DFT results

Zn2CuY3 (101) surface (P4/mmm), 13.2 Å thick film by r²SCAN => nearest-neighbor distance averaged over all atoms 2.928 angstrom, z_max − z_min of the slab's atomic positions 12.68 angstrom, minimum interatomic distance 2.783 angstrom